Computed values

Crystal & Space group & Functional & CIELAB lightness & CIELAB a* & b* & Chroma (C*$_{ab}$) \\
\hline
Ba2PtAuN & P4/mmm & r2SCAN+rVV10 & 67 & 1 & 11 & 11 \\
orthorhombic BaZnGa$_{2}$Si & #44 & r2SCAN meta-GGA & 79 & -1 & -6 & 6 \\
monoclinic PdPtAl$_{2}$ & #4 & r2SCAN meta-GGA & 74 & 8 & 1 & 8 \\
LaAu2Al & Pnma & r2SCAN meta-GGA & 80 & -2 & 4 & 5 \\
cubic ZrCoIrIn & #216 & r2SCAN meta-GGA & 74 & -5 & -2 & 5 \\
hexagonal Hf$_{2}$GeC & #194 & r2SCAN meta-GGA & 77 & 0.00 & 0.00 & 0.00 \\
cubic Zr$_{4}$Re$_{2}$N & #227 & r2SCAN meta-GGA & 81 & 0.00 & 3 & 3 \\
monoclinic Ca$_{8}$IrGa$_{2}$ & #12 & r2SCAN meta-GGA & 78 & 0.00 & 2 & 2 \\
orthorhombic Sc$_{2}$Rh$_{2}$Ga & #71 & r2SCAN meta-GGA & 73 & 4 & -2 & 5 \\
tetragonal CaY$_{3}$Ag$_{4}$ & #123 & r2SCAN meta-GGA & 69 & 2 & 3 & 4 \\
hexagonal Sc$_{4}$C$_{2}$BiP & #187 & r2SCAN meta-GGA & 73 & -6 & -1 & 6 \\
cubic Gd$_{2}$MgTl & #225 & r2SCAN meta-GGA & 79 & -1 & 2 & 3 \\
Ba5SnI4 & I4/m & r2SCAN+rVV10 & 54 & 3 & 4 & 5 \\
monoclinic Zr$_{3}$Sn$_{4}$Sb$_{2}$ & #5 & r2SCAN meta-GGA & 82 & -2 & 2 & 3 \\
Sr2CuGe3 & Fmmm & r2SCAN meta-GGA & 72 & -1 & -2 & 2 \\
tetragonal MgNi$_{7}$As$_{2}$ & #139 & r2SCAN meta-GGA & 82 & -1 & 8 & 8 \\
cubic VCo & #221 & r2SCAN meta-GGA & 80 & 2 & -1 & 2 \\
tetragonal Ba$_{4}$IrAu & #140 & r2SCAN meta-GGA & 65 & 0.00 & 2 & 2 \\
LaBi2F11 & Ibam & r2SCAN meta-GGA & 23 & -4 & -10 & 10 \\
orthorhombic Zr$_{2}$AsPS$_{2}$ & #44 & r2SCAN meta-GGA & 72 & -4 & 0.00 & 4 \\
orthorhombic Mg$_{2}$PdBi & #51 & r2SCAN meta-GGA & 82 & 4 & 1 & 4 \\
orthorhombic V$_{6}$CrSi & #38 & r2SCAN meta-GGA & 79 & 2 & 2 & 3 \\
La2Rh3SnGe4 & P-4m2 & r2SCAN meta-GGA & 75 & 1 & 2 & 2 \\
tetragonal YSc$_{2}$GeC & #123 & r2SCAN meta-GGA & 72 & 0.00 & 2 & 2 \\